Computed values

| Compound | Symmetry | Case | Theory | Remark | Magnetic moment per atom [μ_B/atom] | experimental value |
|---|---|---|---|---|---|---|
| tetragonal Gd₂MnIr₄As₃ | P4̄m2 | - | HSE06 | - | 1.83 | - |
| monoclinic Cd₃Y₄Fe₂ | P2/m | ferromagnetic | PBEsol | - | 0.27 | - |
| trigonal manganese perrhenate | P3̄m1 | - | CAM-B3LYP | not the ground state | 0.45 | - |
| tetragonal NbCo₈ | I4/mmm | - | r2SCAN | - | 1.32 | - |
| trigonal RbMnBiCl₆ | P312 | at the lattice parameters of CsMnBiCl₆ | r²SCAN0 | - | 0.56 | - |
| TiFePd2 | I4/mmm | - | PBEsol+SOC | - | 0.59 | - |
| rhombohedral Sc₃VO₆ | R3 | - | SCAN | - | 0.20 | - |
| rhombohedral Cu₂VCl₆ | R3 | - | vdW-DF2 | - | 0.11 | - |
| Mn3FeSn2F12 | C2 | - | r2SCAN | - | 1.06 | - |
| hexagonal BaCo₂Ge | P6₃/mmc | at a pressure of 1.5 GPa | PBEsol | doubtful | 0.36 | - |
| SnMn2F6 | P-31m | - | HSE06 | - | 1.11 | - |
| tetragonal Ru₇Ir | P4/mmm | - | LDA | - | 0.33 | - |
| Co3NiCu2 | P4mm | -0.5% biaxial strain in the (001) plane | SCAN+rVV10 | - | 1.01 | - |
| hexagonal MnNiSi | - | - | r2SCAN | - | 1.19 | MnNiSi (Pnma): saturation moment per atom 0.773 μB (300 K, at 20 kOe) |
| cubic Rb₂CuTlF₆ | Fm3̄m | - | PBEsol | - | 0.03 | - |
| tetragonal Pd₆NiBi | P4/mmm | ε_[001] = -1%, uniaxial | r2SCAN | - | 0.24 | - |